crystal; symmetry; case; functional; result
YRhAu2; P4/mmm; neutral gold vacancy (V_Au), calculated in a cell of 32 atoms; DFT-LDA; near-Fermi-level density of states (DOS, window half-width ≈ 0.4 eV) 0.182 states/eV per atom
Ti8Ir2Ga; C2/m; -; DFT (PBEsol); E_f -0.48 eV atom⁻¹